Computed values

Within PBEsol, Al₅As₃InN₃ (space group Cm) is found to have a calculated HOMO-LUMO energy gap ΔEHL of 0.000 eV.
The neutral point defect V_Sr in strontium zinc bismuth antimonide SrZnBiSb (space group C2/m) (32-atom cell) was studied in B1WC, where its calculated HOMO-LUMO energy gap ΔEHL equals 0.000 eV.
dibarium silicide (space group P31m) was studied in PBEsol, where its calculated HOMO-LUMO energy gap ΔEHL equals 0.028 eV.
The neutral point defect Hfᵢ in indium hafnium selenide In₂HfSe₃ (space group P2₁/m) (48-atom cell) was studied in r²SCAN+rVV10 (remark: doubtful: the moment doesn't fit the electron count, so bands are partly filled on this k-mesh), where its calculated HOMO-LUMO energy gap ΔEHL equals 0.000 eV.